HSE06 ΔSCF on r2SCAN+rVV10 geometries gives a Si atom (in C3H9Si; bonded to 3 C, and to O of the surface) of reacted SiMe3Cl (split into C3H9Si (on O) and Cl (on Hf)) on hydroxylated m-HfO2(001) slab with 7.6 bridge-bonded OH per nm² of surface (coverage 0.95 per nm²) (remark: not checked against measurements; other products may be lower) a core-level Si 2p3/2 binding-energy shift (relative to Si bonded to 3 C and Cl in gaseous SiMe3Cl) of -1.01 eV.

PBEsol on r2SCAN geometries gives vacancy-assisted Ru migration in NbB2 (space group P6/mmm) (on Nb's site, paired with a vacancy of Nb) (remark: not checked against measurements) a solute-vacancy binding energy (positive if they attract) of -0.01 eV.

HSE06 gives Ru on Al's site in wurtzite AlN (space group P63mc) (charge +1) (remark: from a small supercell, whose images affect the defect strongly) a distance from Ru to N (the 3 nearest N) of 1.94 Å, a stretching force constant between Ru and N (the 3 nearest N) of 13.1 eV/Å², a distance from Ru to N (the 4th nearest N) of 2.03 Å and a stretching force constant between Ru and N (the 4th nearest N) of 8.9 eV/Å².

HSE06 predicts that a C vacancy with N in place of Si beside it near the interface of SiO2 on the polar faces of 4H-SiC (3.8 Å into the 4H-SiC from interface 1, the Si face, (0001), of 4H-SiC against SiO2) (remark: one site in one model; the defect moves or rebonds away from this site; a broken-symmetry spin state) has a net spin moment (charge state 0) of 1 μB and a largest Hirshfeld spin of one atom, on C (charge state 0) of 0.61 μB.

rev-vdW-DF2 gives the reaction Cu(vtms)* → Cu* + vtms* on Al-terminated θ-CuAl2(001) (vtms: vinyltrimethylsilane, SiC5H12) (remark: the saddle has no imaginary mode on a rigid slab; the surface itself rearranges) a Cu-C distance in the transition state (breaking bond) of 2.76 Å, a net Bader charge on the adsorbate in the transition state of -2.36 e and a zero-point correction to the forward barrier of -0.04 eV.

CCSD(T)//ωB97X-D3(BJ) predicts that gaseous RuO(OH) (name: hydroxooxoruthenium) (remark: not checked against measurements; a ground state's spin is unsure) has a vertical ionization energy of 8.37 eV, an adiabatic ionization energy of 8.37 eV, a vertical electron affinity of 1.58 eV, an adiabatic electron affinity of 1.77 eV and an anion vertical detachment energy of 1.80 eV.

r2SCAN+rVV10 predicts that one Ar atom in SiOCN glass (H atomic fraction 11%, model stoichiometry Si40O40N18C10H14) (at one cell's bottleneck, in a ring of 7 Si, 2 N and 5 O atoms, centred 1.81 Å from the nearest atom of the undisturbed glass, closest contact Ar to O 2.50 Å) (remark: the glass is a bond-switching model) has a length of the hop over the barrier of 7.7 Å, a largest net move of an atom of the glass in the hop over the barrier of 0.0 Å, a barrier of that single hop from its shallower side (at coarser settings) of 2.91 eV and a barrier of that single hop from its deeper side (at coarser settings) of 2.92 eV.

r2SCAN on HSE06 geometries gives a vacancy of Ga in wurtzite GaN (space group P63mc) (charge -2, spin 1/2, about Cs symmetry) a net spin on all the Ga atoms of -0.02 electrons and a net spin on all the N atoms of 1.02 electrons.